Computed values

crystal; space group; case; method; remark; formation energy [eV]
Ba2CuWO6; I4/mmm; neutral O vacancy defect (v_O) (6-fold site), 30-atom cell, from the pure elements; r²SCAN; -; 3.31
Hf2S3Se; P21/m; neutral H interstitial, 24-atom cell, from the pure elements; GGA-PBEsol; doubtful: it includes the strain energy of another functional's geometry; 0.63
Ca3YAl8; P3m1; neutral B interstitial (B_i), 36-atom cell, from the pure elements; r²SCAN-L; doubtful: it includes the strain energy of another functional's geometry; 1.20
YCu3Al2; P6/mmm; neutral N interstitial, 36-atom cell, from the pure elements; GGA-PBEsol; -; -0.78
MnFeSi; P3m1; neutral Fe vacancy defect (v_Fe) (next to 2 Mn and 6 Si), 36-atom cell, from the pure elements; r²SCAN; "not the ground state; doubtful"; 1.45
Ca2MgCu2; P-3m1; neutral H interstitial, 30-atom cell, from the pure elements; HSE; doubtful: it includes the strain energy of another functional's geometry; -0.52
Rb2ScInBr6; R-3; neutral Rb vacancy defect (v_Rb), 30-atom cell, from the pure elements; r²SCAN+rVV10; -; 4.16
LaRhCuZn; R3m; neutral antisite Rh on the La sublattice (Rh_La), 32-atom cell, from the pure elements; r²SCAN; -; 3.23
Mn2FeGa; P4/mmm; neutral antisite Mn on the Fe sublattice (Mn_Fe), 32-atom cell, from the pure elements; r²SCAN; doubtful: it relaxed to a cell whose proportions differ from the given one's by over 8%; 0.17
InGa2AlAs4; Pmm2; neutral As vacancy defect (v_As) (next to 2 Al and 2 In), 32-atom cell, from the pure elements; SevenNet-0 (machine-learned potential); -; 2.20
FeCoAl2; P4/mmm; neutral antisite Co on the Al sublattice (Co_Al), under +2.25% of biaxial strain in the (001) plane, 32-atom cell, from the pure elements; GGA-PBEsol; -; 1.47
KBr3; R-3m; neutral K vacancy defect (v_K), 32-atom cell, Br-rich; r²SCAN+D4; doubtful: it includes the strain energy of another functional's geometry; 0.27
Hf2PdNi3Al2; P-4m2; neutral antisite Ni on the Hf sublattice (Ni_Hf), 32-atom cell, from the pure elements; DFT-LDA; doubtful: it includes the strain energy of another functional's geometry; 2.08
YZnGa5; P4/mmm; neutral Ga vacancy defect (v_Ga) (11-fold site), 28-atom cell, from the pure elements; PET-OMAD-S (machine-learned potential); -; 0.44
CePd2Ge2; I4/mmm; neutral Ce vacancy defect (v_Ce), 25-atom cell, from the pure elements; SevenNet-l3i5 (machine-learned potential); -; 3.07
RhAl3; P4_2/mnm; neutral antisite Rh on the Al sublattice (Rh_Al) (8-fold site), 32-atom cell, Rh-rich; PET-OMAD-S (machine-learned potential); -; -1.41
Ni6Zn2C; Fm-3m; neutral antisite Ni on the Zn sublattice (Ni_Zn), 36-atom cell, from the pure elements; r²SCAN; -; 1.49
Cr2TiO4; Fddd; neutral antisite Cr on the Ti sublattice (Cr_Ti), 28-atom cell, from the pure elements; HSE; -; 4.17
TiFe2Ga; Fm-3m; neutral antisite Ga on the Ti sublattice (Ga_Ti), 32-atom cell, from the pure elements; r²SCAN; doubtful: the cell may not be fully relaxed; 0.44
RuCo3Cu2; Amm2; neutral Cu vacancy defect (v_Cu) (next to 6 Co and 6 Cu), 36-atom cell, from the pure elements; GAM; doubtful: it includes the strain energy of another functional's geometry; 1.66
Si4C3Ge; Amm2; neutral Ge vacancy, 32-atom cell, from the pure elements; MACE-MPA-0 (machine-learned potential); -; -0.34
MnIrCoAl; F-43m; neutral Al vacancy defect (v_Al), 32-atom cell, from the pure elements; PET-OMat-S (machine-learned potential); -; 3.81
Cs2MnSe2; Ibam; neutral Mn vacancy defect (v_Mn), 30-atom cell, from the pure elements; r²SCAN+rVV10; "not the ground state; doubtful: it includes the strain energy of another functional's geometry"; 2.84
Zr2VNi3; R-3m; neutral Zr-on-V antisite, 24-atom cell, from the pure elements; r²SCAN; -; 0.51
GaAlAsSb; P-4m2; neutral antisite As on the Ga sublattice (As_Ga), 32-atom cell, from the pure elements; r²SCAN; -; 1.86
Ti10PtSb5; I422; neutral Ti vacancy defect (v_Ti) (6-fold site), 32-atom cell, from the pure elements; GGA-PBEsol; -; 1.86
PtNi2Ga; I-4m2; neutral antisite Ga on the Pt sublattice (Ga_Pt), 32-atom cell, from the pure elements; HSE; doubtful: it includes the strain energy of another functional's geometry; -0.34
Ba2YAg3Bi4; P-4m2; neutral Bi vacancy defect (v_Bi) (site 1 of 3), 30-atom cell, from the pure elements; r²SCAN; -; 0.73
Y8CP3S4; R-3m; neutral Y interstitial (Y_i), 32-atom cell, from the pure elements; SevenNet-l3i5 (machine-learned potential); -; 3.93
Ta5WAl2C4; P-3m1; neutral antisite W on the Ta sublattice (W_Ta) (site 3 of 3), 48-atom cell, from the pure elements; HSE; doubtful: it includes the strain energy of another functional's geometry; 2.15
BeNi2Si; P4/mmm; neutral Be vacancy, 32-atom cell, from the pure elements; PET-OMat-S (machine-learned potential); -; 1.31
Ti2VCN2; I4mm; neutral vanadium vacancy defect (Va_V), 30-atom cell, from the pure elements; vdW-DF-cx; doubtful: it includes the strain energy of another functional's geometry; 2.75